Formula, Symmetry, Theory, Result
Cl5Cs2CuMg, Cmc21, r2SCAN+rVV10, mean Bader charge on cesium atoms 0.86 e; mean Bader charge on copper atoms 0.62 e; mean Bader charge on magnesium atoms 1.74 e; mean Bader charge on chlorine atoms -0.82 e
O11Se3V2, P21/c, r2SCAN, mean Bader charge on vanadium atoms 2.32 e; mean Bader charge on selenium atoms 2.16 e; mean Bader charge on oxygen atoms -1.01 e
As4Br16Ga4Hg11, C2/m, r2SCAN+rVV10, mean Bader charge on mercury atoms 0.28 e; mean Bader charge on gallium atoms 1.39 e; mean Bader charge on arsenic atoms -0.04 e; mean Bader charge on bromine atoms -0.53 e
C2CoNd, Cc, r2SCAN, mean Bader charge on neodymium atoms 1.73 e; mean Bader charge on cobalt atoms 0.15 e; mean Bader charge on carbon atoms -0.94 e
BiLuO8V2, I-4m2, r2SCAN, mean Bader charge on lutetium atoms 2.30 e; mean Bader charge on bismuth atoms 2.16 e; mean Bader charge on vanadium atoms 2.26 e; mean Bader charge on oxygen atoms -1.12 e
Al2Au2Dy, P4/nmm, r2SCAN, mean Bader charge on dysprosium atoms 1.68 e; mean Bader charge on gold atoms -2.55 e; mean Bader charge on aluminum atoms 1.71 e
MgSb2Y, P4/nmm, r2SCAN+rVV10, mean Bader charge on yttrium atoms 1.60 e; mean Bader charge on magnesium atoms 1.52 e; mean Bader charge on antimony atoms -1.56 e
AsP3Sc8Se4, R-3m, r2SCAN, mean Bader charge on scandium atoms 1.66 e; mean Bader charge on arsenic atoms -1.80 e; mean Bader charge on phosphorus atoms -1.93 e; mean Bader charge on selenium atoms -1.42 e
Co3Mo2Rh3, Pm, r2SCAN, mean Bader charge on molybdenum atoms 0.86 e; mean Bader charge on cobalt atoms 0.01 e; mean Bader charge on rhodium atoms -0.59 e
C11H10Cl2N2O9, P21212, r2SCAN+rVV10, mean Bader charge on carbon atoms 0.30 e; mean Bader charge on hydrogen atoms 0.23 e; mean Bader charge on oxygen atoms -1.06 e; mean Bader charge on nitrogen atoms -1.34 e; mean Bader charge on chlorine atoms 3.30 e
CHfInV, P-6m2, r2SCAN, mean Bader charge on hafnium atoms 1.56 e; mean Bader charge on vanadium atoms 1.20 e; mean Bader charge on indium atoms -0.70 e; mean Bader charge on carbon atoms -2.05 e
Mg3Ni8In, R3m, r2SCAN, mean Bader charge on magnesium atoms 1.60 e; mean Bader charge on nickel atoms -0.64 e; mean Bader charge on indium atoms 0.32 e
BiK3O9Ta2, P-3m1, r2SCAN, mean Bader charge on potassium atoms 0.84 e; mean Bader charge on bismuth atoms 2.72 e; mean Bader charge on tantalum atoms 3.03 e; mean Bader charge on oxygen atoms -1.26 e
AgBiF2S, Cmcm, r2SCAN, mean Bader charge on silver atoms 0.41 e; mean Bader charge on bismuth atoms 1.94 e; mean Bader charge on sulfur atoms -0.77 e; mean Bader charge on fluorine atoms -0.79 e
Ag3Au5, P-1, r2SCAN, mean Bader charge on silver atoms 0.24 e; mean Bader charge on gold atoms -0.14 e
Cs2TeS3, P21/c, r2SCAN+rVV10, mean Bader charge on cesium atoms 0.82 e; mean Bader charge on tellurium atoms 1.12 e; mean Bader charge on sulfur atoms -0.92 e
Br6PuTl, R-3, r2SCAN+rVV10, mean Bader charge on thallium atoms 0.78 e; mean Bader charge on plutonium atoms 2.04 e; mean Bader charge on bromine atoms -0.47 e
La2PdPt, Amm2, r2SCAN, mean Bader charge on lanthanum atoms 1.44 e; mean Bader charge on palladium atoms -1.28 e; mean Bader charge on platinum atoms -1.61 e
K2Ni(H2P2O7)2·2H2O, P-1, r2SCAN+U, mean Bader charge on potassium atoms 0.91 e; mean Bader charge on nickel atoms 1.44 e; mean Bader charge on hydrogen atoms 0.65 e; mean Bader charge on phosphorus atoms 3.87 e; mean Bader charge on oxygen atoms -1.50 e
ScIn2, I41/amd, r2SCAN, mean Bader charge on scandium atoms 1.35 e; mean Bader charge on indium atoms -0.68 e
CdHPd3, Pm-3m, r2SCAN, mean Bader charge on palladium atoms -0.15 e; mean Bader charge on cadmium atoms 0.56 e; mean Bader charge on hydrogen atoms -0.10 e
Co4Ge10Yb5, P4/mbm, r2SCAN, mean Bader charge on ytterbium atoms 1.43 e; mean Bader charge on cobalt atoms -0.47 e; mean Bader charge on germanium atoms -0.53 e
AlCu2LaPd4, R-3m, r2SCAN, mean Bader charge on lanthanum atoms 1.54 e; mean Bader charge on palladium atoms -0.89 e; mean Bader charge on copper atoms 0.06 e; mean Bader charge on aluminum atoms 1.91 e
Ba2NPZn, P21/m, r2SCAN+rVV10, mean Bader charge on barium atoms 1.34 e; mean Bader charge on zinc atoms 0.50 e; mean Bader charge on phosphorus atoms -1.47 e; mean Bader charge on nitrogen atoms -1.70 e
C12H10Cl2N6O8, P-1, r2SCAN+rVV10, mean Bader charge on carbon atoms 0.38 e; mean Bader charge on hydrogen atoms 0.23 e; mean Bader charge on oxygen atoms -1.05 e; mean Bader charge on nitrogen atoms -0.83 e; mean Bader charge on chlorine atoms 3.31 e
Li13Sn5, P-3m1, r2SCAN, mean Bader charge on lithium atoms 0.85 e; mean Bader charge on tin atoms -2.21 e
Sn2(SO4)F2·H2O, P21/c, r2SCAN+rVV10, mean Bader charge on tin atoms 1.59 e; mean Bader charge on hydrogen atoms 0.66 e; mean Bader charge on sulfur atoms 4.06 e; mean Bader charge on oxygen atoms -1.39 e; mean Bader charge on fluorine atoms -0.80 e
Ti2Ge, P63/mmc, r2SCAN, mean Bader charge on titanium atoms 0.86 e; mean Bader charge on germanium atoms -1.73 e
Au2Ca2In3Mg, Cm, r2SCAN, mean Bader charge on calcium atoms 1.39 e; mean Bader charge on magnesium atoms 1.44 e; mean Bader charge on gold atoms -1.76 e; mean Bader charge on indium atoms -0.23 e
As2ScZr2, P4/mbm, r2SCAN, mean Bader charge on scandium atoms 1.30 e; mean Bader charge on zirconium atoms 1.14 e; mean Bader charge on arsenic atoms -1.79 e
CoO14S2Te2Y2, P-1, r2SCAN+U, mean Bader charge on yttrium atoms 2.35 e; mean Bader charge on cobalt atoms 1.45 e; mean Bader charge on tellurium atoms 2.41 e; mean Bader charge on sulfur atoms 4.10 e; mean Bader charge on oxygen atoms -1.37 e
VAu6Zn, P4/mmm, r2SCAN, mean Bader charge on vanadium atoms 1.22 e; mean Bader charge on gold atoms -0.32 e; mean Bader charge on zinc atoms 0.69 e